{"formula": "GaAlSb2(1 0 0) slab", "sg": "Pmn21", "case": "thickness t = 13.0 Å", "xc": "MS1", "EA [eV]": 3.86}